r²SCAN+rVV10 gives the ligand transfer F* + AlCl(CH3)2 → Cl* + AlF(CH3)2, which hands Cl to a top Si atom (originally bonded to 3 O and 1 F) on amorphous SiO2 with 4.1 F/nm² (lateral cell area of 1.45 nm²) (remark: one patch of a glass that a learned potential made) a length of the new Cl-Si bond in the product of 2.01 Å.